Simulation summary

With HSE06 ΔSCF on r2SCAN+rVV10 geometries, we obtain for a surface Hf atom (bonded to 6 O; 1.7 Å below the adsorbate-free surface's top heavy atom) beside adsorbed atomic O on aminated monoclinic HfO₂(001) with 3.8 × 10¹⁴ cm⁻² bridging NH₂ and 3.8 × 10¹⁴ cm⁻² bridging OH (coverage 0.95 per nm²) (remark: its lab check passed, but had no case like this; the surface is metastable, as it has a lower form; at best metastable, as a reacted form is lower; a bond of the surface opens; less sure for a transition metal in a compound) a hafnium 4f7/2 core-electron binding energy shift (ΔCEBE) from the same level in the substrate of 0.12 eV.